Simulation summary

HSE06 gives O_Se in freestanding 1L WSe$_{2}$ (2H phase, biaxial strain ε = +2%) (remark: not checked against measurements) a defect formation energy in the neutral charge state, with chemical potentials set by O$_{2}$ gas and solid Se of -1.03 eV.
rev-vdW-DF2 predicts that MoS$_{2}$ (2H, freestanding monolayer, 2% biaxial compression) with Cl in place of one S atom (remark: not checked against measurements) has an E$_{f}$(q=0), references Cl$_{2}$ gas and α-S of 1.16 eV.
r2SCAN+rVV10 predicts that Zn on Sn's site in free-standing monolayer SnSe (puckered) (remark: not checked against measurements) has a formation energy when neutral (from hcp Zn and α-Sn) of -0.14 eV.
r2SCAN+rVV10 predicts that Nb_Pt defect in a free-standing 1T-PtSe$_{2}$ monolayer (remark: not checked against measurements) has a formation energy when neutral (from bcc Nb and fcc Pt) of -0.75 eV.
HSE06 predicts that Se-substitutional S in freestanding ML InSe (remark: a lower bound, as the guest's own compounds aren't counted; not checked against measurements) has a defect formation energy in the neutral charge state, In-rich limit, α-S reference of -1.29 eV and a defect formation energy in the neutral charge state, Se-rich limit, α-S reference of 0.00 eV.
rev-vdW-DF2 gives Cl on S's site beside Cl on S's site in the same plane in free-standing monolayer 2H-WS2 (remark: a lower bound, as the guest's own compounds aren't counted; not checked against measurements) a neutral dopant formation energy in W-rich conditions with Cl$_{2}$(g) as the Cl reference of 0.15 eV and a neutral dopant formation energy in S-rich conditions with Cl$_{2}$(g) as the Cl reference of 2.64 eV.
r2SCAN+rVV10 gives Te_P point defect in unsupported 1L black phosphorus (remark: not checked against measurements) a formation energy when neutral (from solid Te and black P) of 1.35 eV and a formation energy when neutral (with P from the monolayer itself and the rest from the elements) of 1.44 eV.
r2SCAN+rVV10 gives substitutional defect N_Se in an unsupported 2H-MoSe$_{2}$ sheet one monolayer thick (remark: a lower bound, as the guest's own compounds aren't counted; not checked against measurements) a neutral dopant formation energy in Mo-rich conditions with N$_{2}$(g) as the N reference of 0.44 eV and a neutral dopant formation energy in Se-rich conditions with N$_{2}$(g) as the N reference of 1.46 eV.
r2SCAN+rVV10 predicts that a vacancy of Sn beside a vacancy of S in free-standing monolayer 1T-SnS2 (remark: depends on the cell's size; not checked against measurements) has a formation energy when neutral (from α-Sn and α-S) of 4.46 eV, an E^f(q = 0) at the Sn-rich limit of 3.77 eV and an E^f(q = 0) at the S-rich limit of 3.08 eV.
r2SCAN+rVV10 predicts that isolated oxygen adatom on an unsupported 2H-WTe$_{2}$ monolayer (remark: the same atoms are lower as another defect; not checked against measurements) has an E^f[D^0] with O$_{2}$(g) as the reservoir of 0.07 eV.
rev-vdW-DF2 predicts that Te on Se's site in free-standing monolayer 1T-SnSe2 (remark: not checked against measurements) has a neutral defect formation energy (solid tellurium and solid selenium references) of 0.48 eV.
HSE06 predicts that Cu_Hf defect in a free-standing 1T-HfS$_{2}$ monolayer (remark: a lower bound, as the guest's own compounds aren't counted; not checked against measurements) has a formation energy at q = 0 under hafnium-rich conditions with face-centered cubic copper as the Cu source of 6.89 eV and a formation energy at q = 0 under sulfur-rich conditions with face-centered cubic copper as the Cu source of 1.58 eV.